Calculations on an O atom (bonded to 2 In and 2 Zn; 2.97 Å from the defect) at an O vacancy holding two H (charge 0; as two H on metals; the missing O was bonded to 4 Zn; nearest metals Zn at 1.7 Å, Zn at 2.0 Å, Zn at 2.1 Å, Zn at 2.6 Å and In at 3.1 Å) in amorphous In-Zn mixed oxide with a molar In-to-Zn ratio of 1:5 with LAK on r²SCAN geometries (remark: such values missed their lab check; a learned potential made the glass) yield a ¹⁷O quadrupolar coupling constant C_Q of 2.44 MHz.
With r²SCAN+rVV10, we obtain for an O vacancy near the interface between amorphous HfO2 and monolayer WSe2, HfO2 on top (1.5 Å into the amorphous HfO2 from interface 2, total charge +1, reaction: H in the O vacancy → the vacancy + H on a nearby anion) (remark: one path at one site in one model; may include a change elsewhere in the stack; only H's modes are counted; not checked against measurements) a zero-point energy contribution to the forward reaction barrier for hydrogen (¹H) of -0.060 eV, a zero-point energy correction to the forward activation energy, with deuterium of -0.042 eV, a ΔZPE of the reverse barrier with hydrogen of -0.178 eV, a ZPVE correction to the reverse reaction barrier with D of -0.126 eV, a ZPE(final state) − ZPE(initial state), H isotope of 0.118 eV and a ZPE correction to ΔE_rxn with D in place of H of 0.084 eV.
Calculations on interstitial niobium within the layer of free-standing single-layer 2H-MoS2 with rev-vdW-DF2 (remark: the same atoms are lower as another defect; such values missed their lab check) yield an acceptor level (0/1-) above E_v of 1.11 eV, an acceptor level (0/1-) below E_c of 0.62 eV and an absolute (0/-1) transition level (vacuum level = 0) of -5.05 eV.
Calculations on diffusion of Ta along the Σ3 (112) symmetric tilt grain boundary with a [1-10] tilt axis in bcc Mo with PBEsol (remark: the same calculation in r2SCAN missed its lab check) yield a migration energy of the Ta–vacancy pair on Mo sites along [1-10] of 1.39 eV and a migration energy of the Ta–vacancy pair on Mo sites along [11-1] of 1.25 eV.
Calculations on the C_Si–Ti_Si pair in β-Si3N4 [P63/m] (net spin 1 μB at charge -1 and 0 μB at charge -2, in a metastable form at charge -1) with r²SCAN + one-dimensional multiphonon theory with HSE06 coupling (remark: the spin is unsure; from an extrapolated curve; other routes probably dominate; such values missed their lab check badly, and real capture can be far faster) yield a direct multiphonon-emission cross section for valence-band hole capture at 300 K, q = -2 of 6e-18 cm².
With r²SCAN+rVV10 on rescaled rev-vdW-DF2 geometries, we obtain for Hf in place of one Sc atom 2.6 Å below the Sc-terminated ScSi(010) surface (axes c < a < b) (remark: the same calculation in rev-vdW-DF2 missed its lab check on pure metals) an energy to replace one scandium atom with hafnium using the elemental solids as reservoirs of 0.19 eV.
Calculations on a Si dangling bond (backed by one Ge, one O and one Si) near the interface of HfO2/SiO2 on Si0.5Ge0.5(001) strained to Si (0.4 Å into the Si0.5Ge0.5 from interface 4, the lower (001) face of Si0.5Ge0.5 against SiO2, total charge 0, reaction: Si-H + H2O → Si-OH + H2) with r²SCAN + transition-state theory with a kT/h prefactor (remark: one path at one site in one model; the products have a lower arrangement; not checked against measurements) yield a log10 of the backward rate constant in s⁻¹, including ZPE correction, at 125 °C of -4.9 and a log10 of the backward rate constant in s⁻¹, including ZPE correction, at 400 °C of 2.6.
With DD-r²SCAN, we obtain for the P_Si–P_Si pair in sinoite (Si2N2O) (in its lowest form at each charge) (remark: the pair may not be bound; not checked against measurements) a relaxation volume in charge state +2 with the Fermi level at the valence band maximum of -15.5 Å3, a relaxation volume ΔV_rel of the +2 charge state, Fermi energy at the conduction band edge of 4.7 Å3, a biaxial strain coefficient of the formation energy ((001) plane, tensile strain positive) in charge state +2, Fermi energy at the valence-band maximum of 261 meV/% and a strain derivative of the defect formation energy under uniaxial tension along [100], charge state +2, Fermi level at the VBM of 124 meV/%.
With HISS, we obtain for the P_Si–Sn_Si pair in alpha-quartz SiO2 [P3221] (net spin 1 μB at charge 0 and 0 μB at charge -1, in a metastable form at charge -1) (remark: such values missed their lab check) a relaxation energy in charge state 0, from the equilibrium geometry of charge state -1 of 1.63 eV, a S (q = 0, from the q = -1 geometry) of 58, an effective vibrational quantum ħΩ at charge 0 along the generalized coordinate Q between charge states 0 and -1 of 23 meV, a relaxation energy in charge state -1, from the equilibrium geometry of charge state 0 of 1.70 eV, a S (q = -1, from the q = 0 geometry) of 61 and an effective vibrational quantum ħΩ at charge -1 along the generalized coordinate Q between charge states 0 and -1 of 23 meV.
Calculations on a bilayer of GaSe-type Ga2SeTe (Te-Ga-Ga-Se from the bottom) on SnSe2 in AbC AbbA stacking (sites lettered from the bottom, anions in capitals, strained to a common lattice) with rev-vdW-DF2 with spin-orbit coupling (remark: not checked against measurements; rough, as the gap is nearly or fully closed) yield a valence band maximum at the Γ point with respect to the top-surface vacuum level of -5.148 eV, a VBM weight on layer 1 from the bottom of 0.00 %, a VBM weight on layer 2 from the bottom of 100 %, a CBM at M vs. vacuum (top surface) of -5.430 eV, a CBM weight on layer 1 from the bottom of 92 % and a CBM weight on layer 2 from the bottom of 8 %.
With r²SCAN ΔSCF, we obtain for an O atom (neighbours Ga at 1.84 Å (which has 4 O), Zn at 1.90 Å (4 O), Zn at 1.96 Å (4 O); 3.99 Å from the defect) at an O vacancy holding two H (charge 0; as two H on metals; the missing O was bonded to 4 Zn; nearest metals Zn at 1.6 Å, Zn at 2.1 Å, Zn at 2.1 Å, Zn at 2.7 Å and Zn at 3.5 Å) in amorphous Ga-Zn mixed oxide with a molar Ga-to-Zn ratio of 1:5 (remark: not checked against measurements; a learned potential made the glass; includes a lasting rearrangement of the glass) an O 1s chemical shift in binding energy, referenced to the average of all O sites in the defect-free film of 0.09 eV.
With r2SCAN, we obtain for Ni on Zr's site in monoclinic ZrO2 [P21/c] (net spin 2 μB at charge -2 and 1 μB at charge -3) (remark: the carrier changes its orbital on the way; one vibration describes it poorly; one charge would lose its carrier to a band; from an extrapolated curve; such barriers missed their lab check, and real ones can be far lower) an E_b,n (classical, CC diagram, q = -2 before capture) of 0.57 eV and an E_b (Marcus), electron capture, q = -2 of 0.40 eV.